{"formula": "CdTiBrCl5", "case": "two-dimensional structure", "xc": "PET-OMat-S (machine-learned potential)", "remark": "doubtful: the cell and its end members may not have kept one structure", "mixing enthalpy ΔH_mix with respect to CdTiCl6 and CdTiBr6 in the same 2D structure [meV per atom]": -1.722}